Calculated properties

AgCr<sub>4</sub>MnSe<sub>8</sub> [I-4m2], substitutional Sb on the Se site (next to 3 Cr and 1 Mn), on 1 of 16 sublattice sites
functional: WC
remark: doubtful: it includes the strain energy of another functional's geometry
substitution energy: 1.7 eV

In4GaP3Sb2 [F222], Bi substituting for Sb, 1 in 6
functional: DFT (PBEsol)
substitution energy: 0.4 eV

MgZnSn<sub>2</sub>As<sub>4</sub> [I-4], substitutional Pb on the Sn site (site 1 of 2), on 1 of 10 sublattice sites
functional: MS2
remark: doubtful: it includes the strain energy of another functional's geometry
substitution energy: 0.8 eV

VPt<sub>3</sub>S<sub>8</sub> [P-3m1], substitutional Fe on the Pt site (site 1 of 2), on 1 of 9 sublattice sites
functional: rVV10
substitution energy: 0.2 eV

delafossite LaCuO2 [R-3m], Pt substituting for Cu, 1 in 8
functional: DFT (PBEsol)
substitution energy: 1.6 eV

BaNiGa<sub>2</sub> [Cmcm], substitutional Cu on the Ni site, on 1 of 8 sublattice sites
functional: BEEF-vdW
remark: doubtful: it includes the strain energy of another functional's geometry
substitution energy: 0.3 eV

LiCd<sub>2</sub>GaSe<sub>4</sub> [I-4], substitutional Zn on the Li site, on 1 of 4 sublattice sites
functional: DFT (PBEsol)
substitution energy: 1.9 eV

HfZr<sub>3</sub>S<sub>6</sub>Se<sub>2</sub> [P2/m], substitutional vanadium on the Zr site (site 3 of 3), on 1 of 6 sublattice sites
functional: MACE-MPA-0+D3(BJ) (machine-learned potential)
substitution energy: 2.6 eV

Ag<sub>6</sub>SiSO<sub>8</sub> [I4<sub>1</sub>/amd], substitutional Hg on the Ag site (5-fold site), on 1 of 12 sublattice sites
functional: SCAN+rVV10
remark: doubtful: it includes the strain energy of another functional's geometry
substitution energy: 0.4 eV

ZnAl<sub>2</sub>O<sub>4</sub> spinel, substitutional S on the O site, on 1 of 16 sublattice sites
functional: HSE06 hybrid DFT
substitution energy: 4.8 eV

ordered Mg<sub>0.5</sub>Zn<sub>0.5</sub>Ni<sub>2</sub> [F-43m], substitutional Ga on the Zn site, on 1 of 4 sublattice sites
functional: HSE06 hybrid DFT
substitution energy: -0.3 eV

YTi<sub>2</sub>Pd<sub>9</sub> [P4/mmm], substitutional Pt on the Pd site (site 4 of 4), on 1 of 18 sublattice sites
functional: r2SCAN meta-GGA
substitution energy: -0.4 eV

ZrSn<sub>4</sub>S<sub>10</sub>, substitutional Cl on the S site (site 2 of 5) in a sheet, on 1 of 20 sublattice sites
functional: optB86b-vdW
remark: doubtful: it includes the strain energy of another functional's geometry
substitution energy: -0.8 eV

Ag3PSe4 [P-43n], Mo substituting for P, 1 in 4
functional: LAK
remark: doubtful: it includes the strain energy of another functional's geometry
substitution energy: -0.1 eV

Sr<sub>3</sub>MnN<sub>3</sub> [Cmcm], substitutional Pt on the Mn site, on 1 of 4 sublattice sites
functional: AM05
remark: doubtful: it includes the strain energy of another functional's geometry
substitution energy: 1.5 eV

ordered W<sub>0.5</sub>Mo<sub>0.5</sub>Pt [Pm], substitutional Re on the Mo site (next to 2 Mo, 8 Pt and 2 W), on 1 of 8 sublattice sites
functional: HSE06 hybrid DFT
substitution energy: 0.2 eV